Al2GeSiO7 (Cm), (010) surface, 3.9 Å film
functional: PBEsol
remark: doubtful: the cell's symmetry or starting geometry may have kept it from a lower structure
ionization potential: 5.72 eV

tetragonal CoFe4Pt5 (110) (P4/mmm), 5.7 Å slab
functional: PBEsol
D(E) averaged from about 0.2 eV below to about 0.2 eV above EF: 1.125 states/eV per atom
spin polarization around the Fermi energy: -50.52 %
largest atomic spin magnetic moment: 3.140 Bohr magnetons

monoclinic Al2As4BGa (Pm), Si_B, 1 of 4 replaced
functional: PBE
remark: doubtful: the moment doesn't fit the electron count, so bands are partly filled on this k-mesh
net μ_spin per cell: 0.549 Bohr magnetons
largest atomic spin magnetic moment: 0.059 Bohr magnetons

rhombohedral C2SiZr (11-20) (R3m), 6.6 Å slab
functional: PBEsol
ionization potential: 3.32 eV

InN (11-20), 7.1 Å slab
functional: r2SCAN
electron affinity: 4.77 eV
observed: InN (P63mc): electron affinity 5.8 eV (approximate value)

Au
functional: PBEsol
lattice parameter a: 4.103 Å
observed: a = 4.07 Å (cubic)

In2GaN3 (Cmc21)
functional: PBE
mean atomic volume: 14.5 A^3/atom

rhombohedral LuNaS2 (R-3m), S_i^{0}, cell size N_atoms = 28
functional: PBE
max. displacement of host atoms: 1.029 Å